DFT results

According to HISS, BaAgBiSe3 (P21/m) (remark: doubtful) has a hole mass (harmonic mean over directions) of 0.913 m_e.